Task: estimate the r2SCAN+rVV10 result for the reaction Mo(CO)6 → Mo(CO)5* + CO* at a full inhibitor layer of thiophene (bound by thiophene → C4H3S* + ½ H2; 3.9 per nm²), less one molecule per cell, on bare TiN(100) (1.78 nm² cell) (remark: the inhibitors move aside, over an unknown barrier).
Answer: d_TS(Mo–C), reacting atoms 2.84 Å, d_TS(Mo–Ti), reacting atoms 3.77 Å and d_TS(C–Ti), reacting atoms 2.48 Å

Q: What does transition-state theory on r2SCAN+rVV10 give for the reaction [C6H6N]* + HfCp2Me2 → Me* + [C6H6N]Hf(C5H5)2Me* (HfCp2Me2 = bis(cyclopentadienyl)dimethylhafnium) at a full inhibitor layer of aniline (bound by aniline → C6H6N* + ½ H2; 1.9 per nm²) on bare Ru(0001) (1.57 nm² cell, gas at 10 Pa) (remark: not checked against measurements; from a constrained structure, not a true saddle; with estimated vibrations)?
A: The log10(A / s⁻¹) for the reaction from the adsorbed state at 250 °C is 10.6 and the log10(k/s⁻¹) from the adsorbed state at 250 °C is 10.4.

Task: estimate the HSE06-D3(BJ)//r2SCAN+rVV10 result for the reaction [C2H5O]* + Hf(NEtMe)4 → NEtMe* + [C2H5O]Hf(NEtMe)3 (Hf(NEtMe)4 = tetrakis(ethylmethylamido)hafnium) at a full inhibitor layer of ethanol (bound by EtOH + OH* → C2H5O* + H2O; 5.9 per nm²), less one molecule per cell, on amorphous HfO2 with 6.7 OH per nm² (1.19 nm² cell) (remark: not checked against measurements; from a constrained structure, not a true saddle; one patch of a glass that a learned potential made).
Answer: saddle-point energy relative to the isolated reactants 1.11 eV

Q: What does transition-state theory on rev-vdW-DF2//r2SCAN+rVV10 give for the reaction HfCp(NMe2)3 → Hf(C5H5)(NMe2)2* + NMe2* (HfCp(NMe2)3 = (cyclopentadienyl)tris(dimethylamido)hafnium) at a full inhibitor layer of aniline (bound by aniline → C6H6N* + ½ H2; 2.7 per nm²) on W(110) (clean surface) (1.48 nm² cell, gas at 10 Pa) (remark: not checked against measurements; a structure isn't fully relaxed; from a constrained structure, not a true saddle; with estimated vibrations)?
A: The log10(k/s⁻¹) from the adsorbed state at 250 °C is -28.1.